Computed values

Crystal & Space group & Theory & Excess enthalpy over a mechanical mixture of Fm-3m MgO and Fm-3m ZnO [meV atom⁻¹] \\
\hline
ordered Mg0.5Zn0.5O & No. 123 & SCAN & -5.685 \\